We ran DFT (PBEsol) on Ni3Sn2Sb2 (Cm, no. 8) and found that its E_f is -0.26 eV/atom.
We ran HSE06 hybrid DFT on a neutral Sc vacancy in ScPt2Zn3 (P6/mmm) (36-atom cell, from the pure elements) (remark: doubtful: it includes the strain energy of another functional's geometry) and found that its ΔEf is 4.25 eV.